First-principles data

tetragonal Fe₅SiB₂ (I4/mcm), (111) facet by r2SCAN meta-GGA -> surface energy 2.47 J/m2
triclinic ZnGa₃ON₃ (P1), (010) facet by r2SCAN+rVV10 -> surface energy 1.64 J/m2